DFT results

Ag$_{6}$Cu in I4/mmm, no. 139, neutral point defect V$_{\mathrm{Ag}}$ (site 2 of 3), 35-atom supercell, Cu-rich conditions | PBEsol | formation energy: 1.03 eV
Cu$_{3}$AsS$_{4}$ in I$\bar{4}$2m, no. 121, point defect Ge$_{\mathrm{Cu}}$ (site 1 of 2), 1-in-12 replacement | PBEsol | substitution energy: 0.96 eV
Sn3GeSi6 in Cm, neutral Si vacancy (site 4 of 6), 30-atom cell | r²SCAN | mean outward shift of the defect site's first shell of neighbours: -0.342 Å | largest shift of a host atom: 0.434 Å
CrMo2C2 in C2/m | r²SCAN | magnetic moment: 0.41 μB per atom
VS2 in Cmce, sheet, 1 layer | rev-vdW-DF2+SOC | magnetic moment: 0.29 μB per atom
titanite-type CaAlSiO$_{4}$F | PBE0 | bulk modulus: 137 GPa
CuCoNiO$_{4}$ in Imma, no. 74, neutral point defect V$_{\mathrm{Co}}$, 28-atom simulation cell | r²SCAN+rVV10 (remark: doubtful) | net spin moment of the cell: 3 μB
Sc$_{3}$RuGa$_{2}$Al$_{3}$ in P31m, no. 157, neutral point defect Ru$_{\mathrm{i}}$, 27 atoms per supercell, pure elements as reference | PET-MAD-S 1.6 (machine-learned potential) | formation energy: 2.10 eV
TaNb3As2P2 in C2 | r²SCAN | lattice constant a: 4.799 Å | lattice constant b: 11.60 Å | lattice constant c: 4.799 Å | β of the conventional cell: 90.54 °
ordered Hf$_{0.5}$Ti$_{1.5}$Cu in P4mm, no. 99, neutral point defect V$_{\mathrm{Cu}}$ (13-fold site), 24-atom simulation cell | HSE06 | density of states within about 0.4 eV of the Fermi level: 0.482 states/eV per atom
LiNbWO6 in P-421m, (100) surface, 9.4 Å film | PBEsol | surface energy: 0.81 J/m²
Ag$_{6}$NiRh$_{2}$Au$_{3}$ in Cmmm, no. 65 | r²SCAN | volume: 16.3 Å³ per atom
Zr$_{5}$TiN in Cm, no. 8 | BEEF-vdW | density of states within about 0.4 eV of the Fermi level: 1.010 states/eV per atom | energy of mixing from Zr6N and Ti6N in the P-31m structure: 26.19 meV/atom
CaPd$_{3}$Si$_{2}$ in Imm2, no. 44, point defect Hf$_{\mathrm{Ca}}$ (site 2 of 2), 1-in-6 replacement | HSE06 | density of states within about 0.4 eV of the Fermi level: 0.320 states/eV per atom
Ta$_{4}$CoP(101) surface in P4/mcc, no. 124, thickness t = 3.8 Å | HSE06 (remark: doubtful: it includes the strain energy of another functional's geometry) | surface energy: 2.64 J/m²
ordered Ba$_{0.5}$Ca$_{0.5}$Au$_{5}$ in Pmmm, no. 47, neutral point defect Ca$_{\mathrm{Au}}$ (site 4 of 5), 24-atom simulation cell | rMS-RPBEl | density of states within about 0.4 eV of the Fermi level: 0.397 states/eV per atom
CoAu$_{2}$AgIn(11$\bar{2}$0) surface in P3m1, no. 156, thickness t = 8.7 Å | HSE06 | density of states within about 0.2 eV of the Fermi level: 0.281 states/eV per atom | spin polarisation near the Fermi level: 4.65 % | largest spin moment on one atom: 2.028 μB
Li$_{6}$CoO$_{4}$ in P4$_{2}$/nmc, no. 137 | PBEsol+DMFT | largest lasting moment of a d shell in the paramagnet: 2.848 μB | largest instantaneous moment of a d shell: 2.875 μB
Co$_{7}$Pd in P$\bar{6}$m2, no. 187 | HSE06 | density of states within about 0.4 eV of the Fermi level: 0.325 states/eV per atom | spin polarisation near the Fermi level: -46.59 % | largest spin moment on one atom: 2.138 μB
OII-hafnium dioxide, point defect Ag$_{\mathrm{Hf}}$, 1-in-8 replacement | PBEsol | net spin moment of the cell: 1 μB | largest spin moment on one atom: 0.251 μB
MgZn$_{2}$O$_{3}$ in I4/mmm, no. 139, point defect In$_{\mathrm{Zn}}$, 1-in-10 replacement | r²SCAN | lattice constant a: 3.041 Å | lattice constant c: 12.95 Å | mean distance from the doped site to its 6 nearest neighbours: 2.190 Å | change in volume per atom: 4.089 %
Ta$_{2}$W$_{3}$ in R$\bar{3}$m, no. 166 | SG4 (remark: doubtful: it includes the strain energy of another functional's geometry) | formation energy: -0.11 eV per atom
MgRuGa(100) surface in Amm2, no. 38, thickness t = 14.7 Å | r²SCAN+SOC | work function: 4.17 eV
ScCoC2 in P4/nmm, (100) surface, 11.6 Å film | HSE06 | work function: 3.73 eV